Computed values

* orthorhombic In4 S3 Se1 (space group Pmn2_1), electron carriers: HSE06+SOC Seebeck coefficient S at T = 600 K and doping concentration 1e+18 cm⁻³ -495 μV/K, Seebeck coefficient S at T = 600 K and doping concentration 1e+19 cm⁻³ -300 μV/K, Seebeck coefficient S at T = 600 K and doping concentration 1e+20 cm⁻³ -126 μV/K
* triclinic Ba2 O10 P2 U1 (space group P-1), hole-type charge carriers: HSE06+SOC (remark: The holes are so heavy that they may hop rather than move in bands, which the calculation assumes) Seebeck coefficient S at T = 600 K and doping concentration 1e+18 cm⁻³ 739 μV/K, Seebeck coefficient S at T = 600 K and doping concentration 1e+19 cm⁻³ 541 μV/K, Seebeck coefficient S at T = 600 K and doping concentration 1e+20 cm⁻³ 342 μV/K, Seebeck coefficient S at T = 600 K and doping concentration 1e+21 cm⁻³ 145 μV/K